First-principles data

In5SnSb3Te [P1] | HSE06 | computed smallest direct gap 0.23 eV | theoretical density 5.52 g/cm³ | ΔE vs. competing phases 11 meV atom⁻¹
CsErTe2 [R-3m] | r²SCAN+rVV10 | theoretical density 6.03 g/cm³ | ΔE vs. competing phases -81 meV atom⁻¹
Ca4SiP4 [P-43n] | r²SCAN+rVV10 | elastic shear modulus 40 GPa | Young's modulus 98 GPa
NbRhSi [Pnma] | anisotropic Eliashberg theory in PBEsol | anisotropic Eliashberg Tc 0.0 K